Calculated properties

Task: estimate the r²SCAN result for Ti4P3 (No. 220).
Answer: bulk modulus 158 GPa

Q: What does r²SCAN+rVV10 give for MgInO5P (No. 58)?
A: The bulk modulus is 84 GPa.